Simulation summary

At the r2SCAN meta-GGA level, GdCu2 in P6/mmm shows a crystallographic density Dx of 8.50 g cm⁻³, an E_hull (compound itself excluded from the hull) of 7 meV/atom, an atomization energy per atom of 4.13 eV/atom and a density of states at the Fermi level of 0.47 per eV per atom.
According to r2SCAN+rVV10, LiY2Os in Fm-3m has an E_f of -0.17 eV/atom.
At the DFT (PBE) level, a (10-10) slab of Th7Ni3 in P6_3mc (nonmagnetic calculation) shows an electron work function of 2.99 eV.
At the r2SCAN meta-GGA level, Hf2CSe in P6_3/mmc shows a crystallographic density Dx of 11.73 g cm⁻³, an atomization energy per atom of 7.02 eV/atom and a density of states at the Fermi level of 0.145 per eV per atom.
According to our DFT code (PBE), TiN/2.1 nm HfO2/0.7 nm SiO2 (cap plane: 2 Al + 1 Zr, O-plane vacancies: 3, contact-plane vacancies: 4) has a Vth of 0.525 V, a log10(JG) of -6.53 A/cm², a 2D carrier density in the channel of 2.32 10¹²/cm², a Φm,eff of 4.73 eV and a work of separation W_sep of 7.10 J m⁻².
At the DFT (PBE) level, Cu3Au-type Pd3Y at Y richness 0.36 shows a work-function spread across facets of 317 meV and a surface stress (mean) of 0.865 N/m.
At the r2SCAN meta-GGA level, Be3Te2Se in Cmc2_1 (temperature: 300, carriers: holes, doping: 19) shows an AMSET hole mobility along the second-best axis at 300 K of 342 cm²/Vs, a polar optical phonon (POP) fraction of intrinsic hole scattering at 300 K of 76 %, a hole POP scattering rate at 300 K (undoped crystal) of 8.2 per ps, an AMSET carrier mobility at a p-type doping level of 10¹⁹ cm⁻³ and T = 300 K of 84 cm²/Vs, an AMSET-predicted p-type electrical conductivity at a carrier density of 10¹⁹ cm⁻³ and T = 300 K of 135 S/cm and a dimensionless figure of merit at 300 K, optimized over hole concentration, for an assumed phonon thermal conductivity of 0.21.
According to our DFT code (LDA), copper containing trace gold at 430 °C under an applied +0.4 GPa (remark: positive pressure is hydrostatic tension) has a solute–vacancy pair binding energy (E_bind) of 0.166 eV, a solute–vacancy exchange barrier of 0.877 eV, a relaxation volume of the solute of 6.80 Å³ and a log10 of the impurity diffusion coefficient in cm² s⁻¹ of -17.25.
At the a search for surface states (r2SCAN) level, BaMg2BiSb in P3m1 shows a calculated energy range of the band gap covered by surface states of 0.00 eV, a calculated extent of occupied surface states into the band gap of 0.00 eV and a calculated intrusion of empty surface bands into the bulk gap of 0.00 eV.
According to r2SCAN meta-GGA, LiLaSb in F-43m has a net spin moment of 0.00 μ_B/atom.
At the DFT code (LDA) level, the −3% strained Si-terminated 3C-SiC(111) surface functionalized with ⅔ OH and ⅓ H (remark: counted from the hydrogen-terminated face) shows a change in surface stress of 0.360 N/m.
According to VASP (PBEsol with hybrid band edges), GaSe doped with beryllium (10^18 cm⁻³) and oxygen (10^16 cm⁻³) at a growth temperature of 575 °C and an anion share of 1 has a log10 hole carrier concentration (cm-3) of 13.70, an acceptor ionisation energy of 0.297 eV, a log10 of the compensating charge density in cm⁻³ of 17.64 and a solute supersaturation Δμ of 0.934 eV.
According to r2SCAN meta-GGA, LaRu2B2 in Fddd has a net spin moment of 0.00 μ_B/atom.
According to r2SCAN meta-GGA, the (101) surface of Pt2CuZn in P4/mmm has a surface energy per unit area of 1.82 J m⁻².
According to r2SCAN+rVV10, averaged at 300 K, ZnGa2I4 in P2_1 has a direction-averaged hole mass of 0.90 m_0.
At the r2SCAN meta-GGA level, a (001) slab of ThIr in Cmcm (remark: on (001), nearest to Ir and Th) shows an E_ads(dissociated CH4, adjacent fragments, r2SCAN) of 0.02 eV.
At the r2SCAN+rVV10 level, a (0001) slab of Na3TaI2F6 in P-3 shows a surface energy per unit area of 0.31 J m⁻².
At the DD-r2SCANH with spin-orbit coupling level, Zn(OH)F (zinc hydroxyfluoride) in Pnma shows a DD-r2SCANH minimum direct gap minus fundamental gap of 0.00 eV.
At the VASP (PBEsol) level, Ag Σ5(310) GB + 2C shows a GB energy of -1.72 J m⁻², a work of separation W_sep of 1.33 J m⁻² and an excess volume per GB area ΔV/A of 0.987 Å.
At the r2SCAN meta-GGA level, Y3PdAg2In3 in P-62m shows a volume per atom of 22.6 A^3/atom.
According to DD-r2SCANH with spin-orbit coupling, CaSbO2I in Cmmm has a calculated band gap of 3.66 eV.
According to r2SCAN meta-GGA, TaCo2Ni in Ama2 has an E_f of -0.18 eV/atom.
In experiments on ScS (Fm-3m), the density is 3.59 g/cm³ (pycnometry). At the r2SCAN meta-GGA level, ScS (scandium monosulfide) in P6_3/mmc shows a crystallographic density Dx of 3.55 g cm⁻³, an atomization energy per atom of 5.55 eV/atom and a density of states at the Fermi level of 0.536 per eV per atom.
At the r2SCAN+D4 level, ordered Ga0.25Al0.75Sb in I-42m shows a crystallographic density Dx of 4.57 g cm⁻³.